Crystal	Symmetry	Theory	Result
Ta2WV2C5	P3m1	PET-OMat-S (machine-learned potential)	formation energy -0.2 eV/atom
K5PS	P4/mmm, tetragonal	PBEsol+D3	volume 30 Å³/atom